Within ωB97M-V/SMD//B3LYP-D4, the wet-etch step in which HCl in water breaks the Al-O bond of the Al2O3 cluster model AlF2(H2O)-OAl(OH)2(H2O) (3 further explicit waters, etchant at 1 mol/L, its parts already together, a path on which the metal first binds the new group) (remark: this method missed its lab check; the metal has fewer neighbors than in many solids, so may react far more easily than its film; the metal may hold too few waters; ωB97M-V's barriers on metals are below measured ones; forms with a further bridge, which can be much lower, were left out) is found to have a contribution of the gas-phase electronic energy to Δ‡G at T = 25 °C of 44.4 kJ mol⁻¹, an implicit-solvent correction to the activation free energy at 25 °C of -3.9 kJ mol⁻¹, a zero-point component ΔE_ZPE of the Gibbs activation energy at 25 °C of 1.5 kJ mol⁻¹, a thermal enthalpy contribution to the Gibbs free energy of activation at 25 °C of -2.1 kJ mol⁻¹ and a −TΔ‡S (25 °C) of 4.8 kJ mol⁻¹.